Calculated properties

The etch step (*Si)2(*SiH)Si(OH) + HF(g) → (*Si)2SiF(OH) + *SiH2 (HF breaking the Si-Si dimer bond) on Si(100)-(2×1), with one H on each dimer atom (1.18 nm² cell) was studied in transition-state theory on RPBE//r2SCAN+rVV10 (remark: r2SCAN+rVV10 missed its lab check on barriers), where its log10 of the rate of crossing the barrier in s⁻¹ (from the gas at 1 Torr, per free site, 25 °C) equals -19.4, its log10 of the rate of crossing the barrier in s⁻¹ (from the gas at 1 Torr, per free site, 250 °C) equals -9.8, its log10 of the rate of crossing the barrier in s⁻¹ (from the gas at 1 Torr, per free site, 600 °C) equals -4.6 and its log10 of the rate constant of crossing the barrier in s⁻¹ (from the adsorbed state, 25 °C) equals -11.9.
An In atom (bonded to 5 O and 1 H; to 5 O without the defect; 2.06 Å from the defect) at interstitial H (charge -1; as H on metal; nearest metals In at 1.8 Å, In at 2.1 Å, Zn at 2.9 Å, In at 3.4 Å and In at 3.5 Å) in low-density amorphous InGaZnO<sub>4</sub> (5.53 g/cm³) was studied in LAK on r2SCAN geometries (remark: such values missed their lab check, which had only other elements; a learned potential made the glass; usually not the lowest form at this charge), where its quadrupole coupling C_Q of ¹¹⁵In equals -161 MHz.
the (102) Rh<sub>2</sub>Si surface in Pnma (outer planes as cut: Rh/Rh/Rh/Rh at depths of 0.0/0.1/0.3/0.7 Å, axes: 5.5 × 3.9 × 7.4 Å) was studied in r2SCAN+rVV10//rev-vdW-DF2 (remark: not checked against measurements), where its surface energy (at mid-range chemical potentials) equals 2.8 J/m².
Cl on C's site next to interstitial O in 4H-SiC in P63mc (4H polytype, charge +3, C1 symmetry, atom: the defect's O, with 1 C and 1 Si as neighbours) was studied in r2SCAN (remark: the structure may be metastable in r2SCAN), where its bond angle C-O-Si equals 126 degrees.
the wet-etch step in which aqueous HF<sub>2</sub>⁻ breaks the Ge-Si bond of Ge(OSiH<sub>3</sub>)(SiH<sub>3</sub>)<sub>2</sub>-SiH<sub>3</sub> (cluster model for SiGe with native oxide on top) (extra explicit waters: 3, etchant: 1 M, mechanism: associative) was studied in PBE0-D3(BJ)/SMD//B3LYP-D4 (remark: this method missed its lab check; ωB97M-V's barriers for Ge and SiGe are far above those from measured etch rates), where its Gibbs energy barrier at 25 °C (largest rise from the reactants or any minimum reached first) equals 154.8 kJ/mol and its log10 of the Eyring rate per bond in s⁻¹ (25 °C, 1 mol/L of etchant) equals -14.3.
Within ωB97X-D3(BJ), gaseous TeH(SMe)⁻ (doublet, anion of: hydrido(methanethiolato)tellurium) is found to have a zero-point energy of 1.191 eV, a lowest harmonic wavenumber of 93 cm-1 and a highest harmonic wavenumber of 3110 cm-1.
the gas-phase reaction Nb((CH3)3CN)(N(CH3)2)3 → Nb((CH3)3CN)(N(CH3)2)2 + N(CH3)2 was studied in PBE0-D3(BJ) (remark: not checked against measurements), where its reaction enthalpy at 298 K equals 334.6 kJ/mol and its reaction entropy at 298 K and 1 bar equals 197 J/(mol K).
Within RPBE//r2SCAN+rVV10, the etch step (*O)3Si(OH) + H2O(g) + NH3(g) → (*O)2Si(OH)2 + *OH + NH3(g) (H2O breaking the Si-O back bond, with NH3 as the proton's relay) on α-cristobalite SiO2(101) with 4.9 single silanols per nm² (1.63 nm² cell) (remark: r2SCAN+rVV10 missed its lab check on barriers; a better way to the gas may need less) is found to have an overall barrier (largest rise from any state to a later one, desorption included) of 1.49 eV.
Within ωB97X-D3(BJ), gaseous B(OEt) (name: ethoxoboron) is found to have a B-O distance of 1.282 Å.
the dissociative attachment process e + SiClI<sub>2</sub> → I⁻ + SiClI in the gas phase was studied in PBE0-D3(BJ)//ωB97X-D3(BJ) (remark: not checked against measurements), where its thermochemical threshold energy at 0 K equals -1.26 eV.
Within ωB97M-V//ωB97X-D3(BJ), gaseous SiI(NMe2)3 (name: tris(dimethylamino)iodosilane) (remark: not checked against measurements) is found to have a vertical ionization energy of 8.21 eV and an adiabatic ionization energy of 7.68 eV.
A defect pair of Ge incorporated on the Al sublattice and a N self-interstitial in 2H-AlN (charge -2, atom: N with 1 Ge at 1.76 Å and 4 Al at 2.03 to 2.09 Å, part of the defect) was studied in r2SCAN, where its Bader charge of N (ground state) equals -2.05 e and its change in the Bader charge of N (from the perfect crystal) equals 0.36 e.
Within scalar-relativistic CCSD(T), an isolated pair of neutral Al and Sc atoms (lowest electronic state found, head-on collision, by centre-of-mass energy) (remark: not checked against measurements) is found to have a distance of closest approach (at 1 eV) of 2.078 Å, a distance of closest approach (at 3 eV) of 1.846 Å, a distance of closest approach (at 10 eV) of 1.499 Å, a distance of closest approach (at 30 eV) of 1.218 Å, a distance of closest approach (at 100 eV) of 0.933 Å and a distance of closest approach (at 300 eV) of 0.647 Å.
NHCl → NCl + H (gas phase) was studied in r2SCAN-D4//ωB97X-D3(BJ) (remark: not checked against measurements), where its bond dissociation energy at 0 K equals 3.18 eV.
Within r2SCAN, an O atom (bonded to 1 Ga and 2 Zn at 1.80 to 2.03 Å) in amorphous In-Ga-Zn-O (In:Ga:Zn = 1:1:2) (quenched sample no. 5, free of defects) (remark: such values missed their lab check; a learned potential made the glass) is found to have a quadrupole coupling C_Q of ¹⁷O of 4.65 MHz and a field-gradient asymmetry η of 0.59.
Within scalar-relativistic LDA, an isolated pair of neutral S and V atoms (lowest electronic state found, classical scattering by the repulsive part of the potential, by centre-of-mass energy) (remark: not checked against measurements) is found to have a momentum-transfer cross section (at 100 eV) of 3.05 Å², a momentum-transfer cross section (at 300 eV) of 1.85 Å², a momentum-transfer cross section (at 1000 eV) of 0.885 Å² and a momentum-transfer cross section (at 3000 eV) of 0.396 Å².
the reaction RuF4* → RuF3* + F* on Al-terminated RuAl(100) precovered with 4.7 I per nm² (1.07 nm² cell) was studied in harmonic transition-state theory on rev-vdW-DF2 (remark: this method missed its lab check on clean surfaces' barriers; the layer rearranges into a higher form than its reference, and a lower one may exist), where its log10 of the forward rate constant in s⁻¹ (200 °C) equals 4.6, its log10 of the forward rate constant in s⁻¹ (300 °C) equals 6.1, its log10 of the forward rate constant in s⁻¹ (400 °C) equals 7.2 and its log10 of the backward rate constant in s⁻¹ (300 °C, per site at unit coverages) equals -2.4.
A Zn atom (bonded to 4 O; 2.47 Å from the defect) at interstitial H (charge +1; as a hydroxyl; nearest metals Zn at 2.5 Å, Zn at 2.5 Å, Zn at 2.5 Å, Ga at 3.2 Å and Ga at 3.2 Å) in amorphous In-Ga-Zn-O (In:Ga:Zn = 1:2:1) was studied in r2SCAN (remark: not checked against measurements; a learned potential made the glass; without the cell's charged background, about 0.2 eV higher per unit of positive charge; with the core hole its sign may differ), where its initial-state Zn 1s binding-energy shift (relative to its element's mean in the defect-free film) equals -0.23 eV and its initial-state Zn 1s binding-energy shift (relative to the same atom without the defect) equals -0.01 eV.
Ir(NO)(g) dissociating to Ir(g) and NO(g) was studied in r2SCAN-D4//ωB97X-D3(BJ) (remark: not checked against measurements; includes a large, rough spin-orbit shift), where its bond dissociation energy at 0 K equals 3.18 eV.
HfCl<sub>4</sub>(ads) → HfCl<sub>3</sub>(ads) + Cl(ads) on HfSi(210) (Si termination, b < c < a setting) was studied in harmonic transition-state theory on optB88-vdW//rev-vdW-DF2 (remark: the same calculation in rev-vdW-DF2 missed its lab check on barriers), where its log10 of the forward rate constant in s⁻¹ (200 °C) equals 8.7, its log10 of the forward rate constant in s⁻¹ (300 °C) equals 9.4, its log10 of the forward rate constant in s⁻¹ (400 °C) equals 9.8, its log10 of the backward rate constant in s⁻¹ (300 °C, per site at unit coverages) equals 8.8 and its log10 of the reaction probability per collision from the gas (300 °C) equals 0.0.
the wurtzite polymorph of BeO (at the equilibrium lattice parameters) was studied in r2SCAN+rVV10, where its density equals 3.044 g/cm³, its effective polar phonon frequency (perpendicular to c) equals 741 cm-1 and its effective polar phonon frequency (along c) equals 701 cm-1.
Within r2SCAN, F in an interstitial position in rhombohedral BaTiO<sub>3</sub> in R3m (remark: the spin is unsure; a lower state may be missing; the guest may have taken a host atom's site) is found to have a unpaired electrons (charge +2) of 1 and a local moment on the F atom (charge +2, in its PAW sphere) of 0.00 μB.
Within PBE0-D3(BJ)//ωB97X-D3(BJ), the gas-phase dissociative electron attachment e⁻ + InMe3(NCMe) → InMe2(NCMe) + CH3⁻ (NCMe: acetonitrile) (remark: not checked against measurements) is found to have a thermochemical threshold energy at 0 K of 2.77 eV.
Hf incorporated on the Zn sublattice in B4 ZnO (charge +2, atom: O with 1 Hf at 1.97 Å and 3 Zn at 2.08 Å, 2.0 Å from the defect) was studied in r2SCAN, where its Bader charge of O (ground state) equals -1.28 e and its change in the Bader charge of O (from the perfect crystal) equals -0.01 e.
Within ωB97M-V//ωB97X-D3(BJ), NbF<sub>5</sub> → NbF<sub>4</sub> + F (gas phase) (remark: not checked against measurements) is found to have a bond dissociation energy at 0 K of 5.23 eV.
Within optB88-vdW//rev-vdW-DF2, N(CH<sub>3</sub>)<sub>2</sub> ligand dissociation on Al/Sc-terminated Al<sub>3</sub>Sc(111) (Al(N(CH<sub>3</sub>)<sub>2</sub>)Br* → AlBr* + N(CH<sub>3</sub>)<sub>2</sub>*) (remark: the same calculation in rev-vdW-DF2 missed its lab check; no saddle was found on the path) is found to have an energy of the proposed path's top above the adsorbed reactant of 0.69 eV.
a regular Zn-O bond near the interface of amorphous HfO2 on amorphous InGaZnO4 (0.4 Å into the amorphous HfO2 from interface 1, total charge 0, reaction: Zn-O + H2 → Zn-H + H-O) was studied in r2SCAN (remark: one path at one site in one model; the reactants have a lower arrangement; not checked against measurements), where its forward barrier equals 0.77 eV.
Within HSE06//r2SCAN+rVV10, the reaction NH2(surface) + 1/2 F2(g) → F(surface) + 1/2 N2(g) + H2(g) on F-substituted GaN(0001) (8.6 NH<sub>2</sub> replaced per nm², top Ga initially 75% NH<sub>2</sub>-capped and 25% NH<sub>3</sub>-capped) (1.05 nm² surface cell) (remark: not checked against measurements; the polar slab has an unscreened field) is found to have a mean reaction energy (from zero up to this coverage) of -2.70 eV.
Pmmn Cu3Al(100) under a thin melt-quenched Al2O3 layer (layer of 49 atoms per nm², mean of 2 samples, 92 Å² surface cell, with the a axis shorter than b) was studied in r2SCAN (remark: a learned potential made the layer), where its mean Al-Al bond length between added atoms and the substrate equals 2.75 Å, its mean Al-O bond length between added atoms and the substrate equals 1.83 Å and its mean Cu-Al bond length between added atoms and the substrate equals 2.66 Å.
Within r2SCAN + a Boltzmann size-effect model, hcp Ru in P63/mmc ((10-11) top surface, current along [-12-10], single crystal with fully diffuse surfaces) (remark: not checked against measurements) is found to have a square-wire resistivity at 295 K (5 nm wide) of 14.9 μΩ cm, a square-wire resistivity at 295 K (10 nm wide) of 11.2 μΩ cm and a square-wire resistivity at 295 K (20 nm wide) of 9.17 μΩ cm.
Within HSE06-D3(BJ)//r2SCAN+rVV10, the reaction Hf(NMe2)2* + F* + HNMe2(g) → Hf(NMe2)3* + HF(g) at a top Hf atom (originally bonded to 6 F) on HfF4(100) (1.52 nm² cell) (remark: not checked against measurements; a state may be metastable) is found to have a reaction energy of the ligand's uptake of 2.09 eV.
a shorted capacitor of polar (Pca21) Hf0.5Zr0.5O2 (111) between Rh(111) electrodes (6 cation planes thick, ordered alloy, fcc Rh strained to fit the film, abrupt single-domain model, polarization counted from cubic fluorite, polarized from bottom to top, with one O vacancy just under cation plane 2 from the bottom (by its place in the cubic fluorite), on a site that is fourfold in the bulk, one per 45 Å², neutral cell) was studied in LDA on r2SCAN+rVV10 geometries (remark: not checked against measurements; the defect is spread over several sites), where its vacancy formation energy (relative to O2 at 0 K, uncorrected) equals 4.84 eV.